Computed values

Compound & Space group & System & Theory & Result \\
\hline
Zn3OF4 & P-4m2 & - & DD-r2SCANH with spin-orbit coupling & DD-r2SCANH minimum direct gap minus fundamental gap 0.00 eV \\
Ta$_{6}$C$_{5}$ & C2/m, no. 12 & (131) face & r²SCAN & surface energy γ 1.9 J/m² \\
Bi$_{2}$MgO$_{4}$ & P4$_{2}$/mbc, no. 135 & - & r²SCAN & static relative permittivity ε$_{r}$ screening a point charge 12.4 \\
Nb7Mo2C8 & C2/m & (13-2) surface & r²SCAN & surface energy γ 1.6 J/m² \\
K4W3Mo3O20 & P21 & - & r2SCAN+U+rVV10 & area-weighted mean surface energy from the Wulff construction 0.39 J/m²; percentage of total facet area from the dominant form in the equilibrium morphology 32 %; flatness of the Wulff construction 1.27; formation energy at a particle size of 5 nm -2.103 eV/atom \\
Sr$_{2}$HfO$_{4}$ & P4$_{2}$/ncm, no. 138 & - & HSE & theoretical min. direct gap 5.49 eV \\
Be$_{2}$AlCN & P6$_{3}$cm, no. 185 & (10$\bar{1}$0) face & r²SCAN & surface energy γ 2.2 J/m² \\
Fe$_{4}$Ir$_{3}$Al & P2$_{1}$/m, no. 11 & - & r²SCAN & calculated density 13.07 g cm⁻³; formation energy with respect to competing phases 16 meV/atom; cohesive energy 5.83 eV/atom; density of states at the Fermi energy 0.21 per eV per atom \\